First-principles data

HSE06 on r²SCAN geometries gives an O atom (bonded to 1 In and 2 Ga; to 2 In and 2 Ga without the defect; 2.60 Å from the defect) at interstitial H (charge +1; as a hydroxyl; nearest metals Zn at 2.4 Å, Zn at 2.5 Å, Zn at 2.6 Å, Ga at 2.6 Å and In at 2.6 Å) in a-InGaZnO4 model prepared by cooling at 270 K/ps (remark: such values missed their lab check; a learned potential made the glass) a quadrupole coupling C_Q of ¹⁷O of 4.81 MHz.